| Formula | Space group | Case | Functional | Result |
|---|---|---|---|---|
| LiMg6GaO8 | #123 | neutral O vacancy (next to 6 Mg), 32-atom cell | GGA-PBE | mean radial displacement of the defect's first coordination shell (positive outward) 0.011 Å; maximum displacement of a host atom from its unrelaxed position 0.018 Å |
| WMoSe2Te2 | #6 | nanosheet, 2 layers | HSE | theoretical band gap E_g 1.59 eV |